Calculated properties

Q: What does r2SCAN+U shifted to the HSE06 gap give for CaFeS2O8 in C2/m, No. 12?
A: The static refractive index n(0) is 1.65, the ε_∞ is 2.73, the refractive index at 589 nm is 1.67, the optical anisotropy Δn in the long-wavelength limit is 0.023, the double refraction for 589 nm light is 0.024 and the Abbe coefficient is 61.